DFT results

When a neutral In antisite on the Ga site (site 1 of 5) in a sheet of InGa₅TeSe₅ (supercell of 36 atoms) is calculated with r2SCAN, the height between the outermost atoms is 5.256 Å, the mean outward shift of the defect site's first shell of neighbours is 0.153 Å and the largest shift of a host atom is 0.180 Å. We ran PBEsol on a neutral vacant Cl site in a sheet of CoCl₃ (supercell of 32 atoms) and found that its height between the outermost atoms is 2.691 Å, its mean outward shift of the defect site's first shell of neighbours is 0.191 Å and its largest shift of a host atom is 0.234 Å. When a neutral Br vacancy in a sheet of ZrSHBr (48-atom cell) is calculated with r2SCAN, the height between the outermost atoms is 3.624 Å, the mean outward shift of the defect site's first shell of neighbours is -0.028 Å and the largest shift of a host atom is 0.124 Å. We ran r2SCAN on an As dopant on a Ge site in a sheet of GeSbTe₃ (dopant: As, 14.3%) and found that its height between the outermost atoms is 7.268 Å, its mean distance from the doped site to its 3 nearest neighbours is 2.762 Å and its change in area per atom is 0.576 %. When a neutral Ge vacancy in a sheet of Ge6SnSe8 (30-atom cell) is calculated with PBEsol, the height between the outermost atoms is 4.064 Å, the mean outward shift of the defect site's first shell of neighbours is 0.053 Å and the largest shift of a host atom is 0.944 Å. When a Sb dopant on a Te site in a sheet of HfZrS₂Te₂ (dopant: Sb, 12.5%) is calculated with r2SCAN, the height between the outermost atoms is 3.862 Å, the mean distance from the doped site to its 3 nearest neighbours is 2.896 Å and the change in area per atom is -0.928 %. We ran r2SCAN on a neutral vacant Se site (next to 3 In) in a sheet of InSe₂ (supercell of 24 atoms) and found that its height between the outermost atoms is 8.494 Å, its mean outward shift of the defect site's first shell of neighbours is 0.205 Å and its largest shift of a host atom is 0.335 Å. When a neutral O vacancy (3-fold site) in a sheet of AgSeO3 (20-atom cell) is calculated with PBEsol, the height between the outermost atoms is 5.598 Å, the mean outward shift of the defect site's first shell of neighbours is -0.322 Å and the largest shift of a host atom is 1.666 Å. When a 2D form of H₃OBr (R3m, No. 160) (3-layer slab) is calculated with HSE06+D3, the height between the outermost atoms is 7.266 Å and the mean spacing of the layers is 3.152 Å. We ran r2SCAN on a Sb dopant on a Se site (site 5 of 6) in a sheet of Pt₂SSe₃ (dopant: Sb, 5.56%) and found that its height between the outermost atoms is 2.964 Å, its mean distance from the doped site to its 3 nearest neighbours is 2.641 Å and its change in area per atom is 0.403 %. When a neutral Te antisite on the S site (site 1 of 4) in a sheet of Sb₆S₄Te₅ (supercell of 30 atoms) is calculated with PBEsol, the height between the outermost atoms is 7.333 Å, the mean outward shift of the defect site's first shell of neighbours is 0.056 Å and the largest shift of a host atom is 0.095 Å. When a neutral Se antisite on the S site (site 3 of 9) in a sheet of HfSn₄S₉Se (supercell of 30 atoms) is calculated with HSE06, the height between the outermost atoms is 3.227 Å, the mean outward shift of the defect site's first shell of neighbours is 0.017 Å and the largest shift of a host atom is 0.133 Å. We ran r2SCAN on a Pb dopant on a Sb site (3-fold site) in a sheet of Sc₂Sb₂Se₃Te₃ (dopant: Pb, 12.5%) and found that its height between the outermost atoms is 7.140 Å, its mean distance from the doped site to its 3 nearest neighbours is 3.005 Å and its change in area per atom is -0.692 %. When a neutral vacant Mo site in a sheet of MnTeMoO₆ (supercell of 36 atoms) is calculated with HSE06, the height between the outermost atoms is 8.268 Å. When a neutral vacant S site (site 2 of 3) in a sheet of ZnPS₃ (supercell of 30 atoms) is calculated with HSE06, the height between the outermost atoms is 4.509 Å, the mean outward shift of the defect site's first shell of neighbours is -0.344 Å and the largest shift of a host atom is 0.925 Å. We ran PBEsol on a neutral S vacancy (next to 1 Hf and 2 V) in a sheet of HfVS2Se2 (36-atom cell) and found that its height between the outermost atoms is 3.229 Å, its mean outward shift of the defect site's first shell of neighbours is 0.472 Å and its largest shift of a host atom is 0.484 Å.